First-principles data

1. Cu₇Al (Fm3̄m), substitutional Ga impurity at the Al site, 1 in every 4 substituted: HSE ΔE_sub 0.2 eV
2. Fr₂MgS₂ (Ibam), substitutional Te impurity at the S site, 1 in every 12 substituted: GGA-PBEsol ΔE_sub 0.8 eV
3. WGe₂ (I4/mmm), substitutional Hf impurity at the W site, 1 in every 9 substituted: GGA-PBEsol ΔE_sub -1.1 eV
4. Mn₃Ir₅ (Cmmm), substitutional Co impurity at the Mn site (next to 10 Ir and 2 Mn), 1 in every 12 substituted: r²SCAN ΔE_sub 1.2 eV
5. ordered SnS₁.₆Se₀.₄ (P3̄m1), substitutional Cl impurity at the S site (site 3 of 4), 1 in every 24 substituted: r2SCAN+rVV10 (remark: doubtful) ΔE_sub -0.1 eV
6. LaZnSbS (R-3m), Hf substituting for La, 1 in 8: AM05 (remark: doubtful: it includes the strain energy of another functional's geometry) ΔE_sub 2.4 eV
7. Zr₂Si (I4/mcm), substitutional Al impurity at the Zr site, 1 in every 16 substituted: r²SCAN ΔE_sub 1.4 eV
8. K₂ZrTaO₆ (Fm3̄m), substitutional Hf impurity at the Zr site, 1 in every 4 substituted: r²SCAN (remark: doubtful) ΔE_sub -0.2 eV
9. Rh₂O₃(II), substitutional Se impurity at the O site (site 1 of 2), 1 in every 24 substituted: HSE ΔE_sub 3.7 eV
10. NaCuCdS₂ (P3m1), substitutional Ag impurity at the Cd site, 1 in every 9 substituted: r²SCAN (remark: doubtful) ΔE_sub 0.8 eV
11. RuO₂ (Pa3̄), substitutional Pt impurity at the Ru site, 1 in every 8 substituted: SG4 ΔE_sub 1.5 eV
12. Pb₃Sn₃S₄Se₂ (P1̄), substitutional Al impurity at the Sn site (next to 3 S and 3 Se), 1 in every 9 substituted: DFT-LDA (remark: doubtful: it includes the strain energy of another functional's geometry) ΔE_sub 0.6 eV
13. Sc7Si2Te2 (Imm2), Ga substituting for Si, 1 in 6: r²SCAN ΔE_sub 0.4 eV
14. Chevrel-phase LaMo₆Se₈, substitutional P impurity at the Se site (4-fold site), 1 in every 16 substituted: MACE-MPA-0 (machine-learned potential) ΔE_sub 0.8 eV
15. orthorhombic MgGeN₂ (Pna2₁), substitutional Ru impurity at the Ge site, 1 in every 8 substituted: GGA-PBEsol ΔE_sub 3.6 eV
16. In₃SbTe₂ (P3̄m1), substitutional Se impurity at the Te site, 1 in every 8 substituted: DFT-LDA (remark: doubtful: it includes the strain energy of another functional's geometry) ΔE_sub -0.2 eV
17. Ti₆NbMoC₄ (R3m), substitutional Hf impurity at the Ti site (site 1 of 2), 1 in every 12 substituted: HSE ΔE_sub 0.2 eV
18. CdGaNO (Pca21), In substituting for Ga, 1 in 8: r²SCAN ΔE_sub 1.4 eV
19. Cu2Sb-type MnAlGe (P4/nmm), Hg substituting for Al, 1 in 8: r²SCAN ΔE_sub 1.5 eV
20. Au₅In₃ (Cmcm), substitutional Zn impurity at the In site (7-fold site), 1 in every 12 substituted: r²SCAN (remark: doubtful: it includes the strain energy of another functional's geometry) ΔE_sub 0.5 eV
21. MgCd₂Te₃ (Cc), substitutional Ga impurity at the Cd site (site 2 of 2), 1 in every 12 substituted: N12 (remark: doubtful: it includes the strain energy of another functional's geometry) ΔE_sub 0.9 eV
22. beta-TaNO (P2₁/c), substitutional La impurity at the Ta site, 1 in every 8 substituted: N12 (remark: doubtful: it includes the strain energy of another functional's geometry) ΔE_sub 2.1 eV
23. B₅N₄P (I4̄), substitutional C impurity at the N site, 1 in every 16 substituted: GGA-PBEsol ΔE_sub 3.2 eV
24. 6R-TaS₂ (R3m), substitutional Cu impurity at the Ta site (site 1 of 2), 1 in every 8 substituted: HSE (remark: doubtful: it includes the strain energy of another functional's geometry) ΔE_sub 3.7 eV